Simulation summary

Crystal & Space group & Case & Theory & Remark & Result \\
\hline
Sr2CoPtO6 & - & film with its surfaces parallel to the (100) planes, ≈8 Å thick, O → S substitution at the outermost O sites & DFT-LDA & - & DOS within ~0.2 eV of E_F 0.729 states/eV per atom; near-E_F spin polarization -24.62 %; max. atomic spin moment m_s 2.170 μ_B \\
TiFe2Rh & - & film with its surfaces parallel to the (110) planes, ~8 Å thick & PBEsol+SOC & doubtful & DOS within ~0.2 eV of E_F 0.769 states/eV per atom; max. atomic spin moment m_s 2.831 μ_B; maximum magnitude of the site-projected orbital moment 0.060 μ_B \\
(110) La4AgIn surface & P4/mmm, No. 123 & d_slab = 11.1 Å & DFT (PBEsol) & - & DOS within ~0.2 eV of E_F 1.232 states/eV per atom \\
Pt4S5Te3 & Pm & sheet, 2 layers & rVV10 & - & DOS within ~0.2 eV of E_F 0.204 states/eV per atom \\
(100) MgIn2Ga2 surface & P4/mbm, No. 127 & d_slab = 7.2 Å & r2SCAN meta-GGA & doubtful & DOS within ~0.2 eV of E_F 0.346 states/eV per atom \\
(110) AgCu6 surface & Immm, No. 71 & d_slab = 6.3 Å & HSE06 hybrid DFT & - & DOS within ~0.2 eV of E_F 0.253 states/eV per atom \\
(001) PdSbF6 surface & Fm-3m, No. 225 & d_slab = 8.3 Å & HISS & - & DOS within ~0.2 eV of E_F 0.370 states/eV per atom \\
(110) VRuCoGa surface & F-43m, No. 216 & d_slab = 4.1 Å & DFT (PBEsol) & - & DOS within ~0.2 eV of E_F 0.698 states/eV per atom; max. atomic spin moment m_s 0.000 μ_B \\